Computed values

When tetragonal CuZn2GaTe4 (I-42m) is calculated with HSE06, the calculated energy band gap is 1.77 eV.
When monoclinic Zr5Se8 (Cm) is calculated with HSE06, the calculated energy band gap is 0.00 eV.
We ran HSE06 on trigonal SrCu2Se2 (P-3m1) and found that its calculated energy band gap is 1.67 eV.
We ran r²SCAN on cubic Mn2CoAl (F-43m) and found that its calculated energy band gap is 0.00 eV.
We ran r2SCAN+rVV10 on rhombohedral SnAs2S6 (R3) and found that its calculated energy band gap is 1.24 eV.
We ran HSE06 on Sr2BN2F (Pnma) and found that its calculated energy band gap is 3.74 eV.
When NiC2O4 (P21/c) is calculated with r2SCAN+U, the calculated energy band gap is 3.81 eV.
We ran HSE06 on monoclinic Ca2CrNbO6 (P21/c) and found that its calculated energy band gap is 3.64 eV.
When BaZn2O3 (Immm) is calculated with HSE06, the calculated energy band gap is 3.16 eV.
When monoclinic TiV3O9 (Cc) is calculated with HSE06, the calculated energy band gap is 1.68 eV.
When rhombohedral ScGeSe3 (R-3) is calculated with HSE06, the calculated energy band gap is 1.92 eV.
When tetragonal NaLiS (P4/nmm) is calculated with r²SCAN, the calculated energy band gap is 3.91 eV.